TaS [#187] | GGA-PBEsol | shear modulus 104 GPa | Young's modulus 268 GPa
Li8Mg3Zn3S10 [Pmm2] | r²SCAN | shear modulus 31 GPa | Young's modulus 78 GPa
BiIrS [P213] | r2SCAN+rVV10 | shear modulus 84 GPa | Young's modulus 211 GPa
Ba₃Sr₃RhSb₂ [#189] | r²SCAN | shear modulus 17 GPa | Young's modulus 44 GPa